Calculated properties

LDA (CP2K, unrelaxed, minimal basis) run on (10-15)-plane grain boundary in elemental Ru finished: area-specific resistance = 0.5243 fΩ m²
PET-MAD (a learned potential) run on Σ19(116) grain boundary in Mo with S at interstitial site 1 and substitutional S at the loose site finished: segregation energy normalised per defect = -1.93 eV, grain boundary excess energy = -0.151 J/m^2, excess volume = 1.14 angstrom
PET-MAD (a learned potential) run on oxygen on a monolayer of Fe on W(110) finished: adsorption energy E_ads of O at 1/4 monolayer = -4.69 eV, oxygen adsorption energy for the coverage step from 1/4 to 1/2 ML = -4.18 eV, differential Ead of O (θ from 1/2 to 1 ML) = -3.74 eV, perpendicular stretch frequency ν⊥ of O adatoms at 1/4 ML = 500 cm^-1
PET-MAD (a learned potential, grain ang: 16, relaxed ang: 12) run on O-decorated Σ11(113) Cu GB (interstitial positions 1 and 2 occupied, 2-fold cell) finished: segregation energy normalised per defect = -0.654 eV, grain boundary excess energy = -0.641 J/m^2, excess volume = 0.882 angstrom
kinetic Monte Carlo on the mean of r2SCAN and BEEF-vdW run on oxygen on a monolayer of Pt on Ir(111), after 10 L of O2 at 450 K finished: oxygen surface coverage = 0.00 ML
a tunnelling model on HSE06 + spin-orbit coupling run on antimony impurity occupying silicon site 3 in plane 3, surrounded by 4 Si, at an amorphous Ni0.50Si0.50 contact on silicon (sample 4) finished: base-10 logarithm of the contact resistivity in Ω·cm² = -9.30
a tunnelling model on r2SCAN (VASP, relaxed) run on P for Si in plane 4 (site 1, with 4 Si as neighbours) at a contact of amorphous Co0.50Si0.50 on Si, sample 3 finished: base-10 logarithm of the contact resistivity in Ω·cm² = -9.52
PET-MAD (a learned potential) run on O–Si(IV)–O pathway for silicon migration at the interface between (001) silicon and SiO2 at a strain of -5.0% (model A, around site 18, 144° and 154° Si–O–Si angles) finished: formation energy with respect to the atom in crystalline silicon = 3.73 eV, reaction energy of the hop = 0.664 eV
the mean of r2SCAN and BEEF-vdW run on O2 on Cu(111), bare finished: energy barrier for O2 dissociation = 0.00 eV, O2 adsorption energy (dissociative) = -2.83 eV, φ of the starting surface before O2 is added = 4.88 eV
r2SCAN (our DFT code) run on O2 with 1/2 ML coadsorbed O on a single-layer Rh film on Ru(0001) finished: energy barrier for O2 dissociation = 0.32 eV, O2 adsorption energy (dissociative) = -1.69 eV, φ of the starting surface before O2 is added = 6.00 eV
PET-MAD (a learned potential) run on S-decorated Σ11(113) boundary in Rh (interstitial position 1) finished: segregation energy normalised per defect = -0.757 eV, grain boundary excess energy = -0.582 J/m^2, excess volume = 1.08 angstrom
PET-MAD (a learned potential, unrelaxed) run on S_Si at the a-Ti0.50Si0.50/Si contact (sample 11, plane 1, site 3, neighbours: 6 Ti, 2 Si) finished: E_seg relative to the bulk = -1.33 eV
a tunnelling model on HSE06 + spin-orbit coupling run on Al for Si in plane 2 (site 1, with 1 Ti and 4 Si as neighbours) at a contact of amorphous Ti0.50Si0.50 on Si, sample 7 finished: base-10 logarithm of the contact resistivity in Ω·cm² = -8.89
the mean of r2SCAN and BEEF-vdW run on oxygen on a +1% strained osmium (0001) surface with a layer of ruthenium just beneath the top atomic layer finished: adsorption energy E_ads of O at 1/4 monolayer = -2.72 eV, oxygen adsorption energy for the coverage step from 1/4 to 1/2 ML = -2.19 eV, differential Ead of O (θ from 1/2 to 1 ML) = -1.59 eV, work function at 1/4 ML relative to the clean surface = -0.02 eV, perpendicular stretch frequency ν⊥ of O adatoms at 1/4 ML = 486 cm^-1, energy change ΔE for reversing the order of the top two layers beneath an oxygen adlayer = -0.14 eV/atom
PET-MAD (a learned potential, unrelaxed) run on In for Si in plane 3 (site 4, with 4 Si as neighbours) at a contact of amorphous Ti0.62Si0.38 on Si, sample 2 finished: E_seg relative to the bulk = -0.541 eV
CCSD(T) at the basis limit run on F3Si–OSiF3 + 2 HF finished: reaction barrier = 0.481 eV, energy of reaction = -0.150 eV
r2SCAN (CP2K, on a learned potential's structure) run on (10-13) grain boundary in ruthenium with sulfur occupying interstice 2 and replacing the host atom at the spacious site finished: area-specific resistance = 0.8142 fΩ m²
LDA (CP2K, unrelaxed, minimal basis) run on a Σ11(113) grain boundary in Ir with N in hole 1, in a 2-fold cell finished: area-specific resistance = 0.2456 fΩ m²
a tunnelling model on r2SCAN (VASP, relaxed) run on P for Si in plane 1 (site 4, with 3 Ni and 3 Si as neighbours) at a contact of amorphous Ni0.50Si0.50 on Si, sample 2 finished: base-10 logarithm of the contact resistivity in Ω·cm² = -9.25
PET-MAD (a learned potential) run on a Σ3(112) grain boundary in W with N in hole 1 and S for its roomy atom, in a 2-fold cell finished: segregation energy normalised per defect = -1.67 eV, excess volume = 0.925 angstrom
r2SCAN (VASP, on a learned potential's structure) run on S hopping along Si²⁺-O-Ge(for Si⁴⁺) at a Si(001)/SiO2 interface, model A (across 15: Si-O-Si 142°) finished: formation energy with respect to the atom in crystalline silicon = 1.34 eV, reaction energy of the hop = -0.226 eV
ωB97M-V (PySCF) run on C2F4 leaving (H3C)3Si-CF2CF3 finished: reaction barrier = 2.460 eV, energy of reaction = 0.260 eV
r2SCAN (VASP, relaxed) run on P for Si in the film (site 3, with 5 Ti and 2 Ge as neighbours) at a contact of amorphous Ti0.62(Si,Ge)0.38 on Si0.5Ge0.5, sample 1 finished: E_seg relative to the bulk = -1.32 eV, ΔSBH for electrons = -0.0697 eV, volume increase due to the dopant = 1.66 Å^3
HSE06 (CP2K, on a learned potential's structure, mesh: 2) run on S migration along the Si¹⁺–O–Si⁴⁺ path at the Si(110)/SiO2 interface (model C, crossing 10, ∠Si–O–Si = 135°) finished: reaction energy of the hop = 0.255 eV, E_mig = 0.813 eV
r2SCAN (CP2K, relaxed) run on gallium migrating along the Si(0)-Si(III)-O linkage at the interface between (110) silicon and SiO2 (model E, entry 2, 2.30 Å Si-Si bond, 121° Si-O-Si bridge angle) finished: formation energy with respect to the atom in crystalline silicon = 1.53 eV, E_mig = 0.209 eV
kinetic Monte Carlo on PET-MAD (a learned potential) run on oxygen on a monolayer of Pt on Ru(0001), after 1000 L of O2 at 250 K finished: oxygen surface coverage = 0.51 ML
r2SCAN (VASP, relaxed, datasets: semicore) run on sulfur dopant on germanium site 8 (surrounded by 9 Ti) in the film of an a-Ti0.62(Si,Ge)0.38-on-Si0.5Ge0.5 contact (sample 3) finished: E_seg relative to the bulk = -2.88 eV, ΔSBH for electrons = -0.0185 eV, volume increase due to the dopant = -3.00 Å^3
DFT-r2SCAN run on Σ3(112) grain boundary in Ir with P at interstitial site 1 finished: segregation energy normalised per defect = -1.54 eV, grain boundary excess energy = -0.416 J/m^2, excess volume = 0.786 angstrom, area-specific resistance = 0.6811 fΩ m²
OrbMol (a learned potential, on PBE0 structures) run on the insertion of BF into H3Si-OH finished: binding energy (BE) of the intermediate complex = 4.08 kJ mol⁻¹, energy barrier of the insertion reaction = 33.40 kJ mol⁻¹, ΔrE = -233.15 kJ mol⁻¹
LDA (Quantum ESPRESSO, on a learned potential's structure) run on a Σ9(114) grain boundary in Cu with S for its roomy atom finished: segregation energy normalised per defect = -0.178 eV, grain boundary excess energy = 0.704 J/m^2
PET-MAD (a learned potential) run on (10-13) grain boundary in Ru, second form, with C in hole 1 and O for its tight atom finished: segregation energy normalised per defect = -1.06 eV, grain boundary excess energy = -0.608 J/m^2, excess volume = 0.605 angstrom
PET-MAD (a learned potential, unrelaxed) run on C for Ge in the film (site 3, with 1 Ni and 3 Ge as neighbours) at a contact of amorphous Ni0.50Ge0.50 on Ge, sample 1 finished: E_seg relative to the bulk = 0.119 eV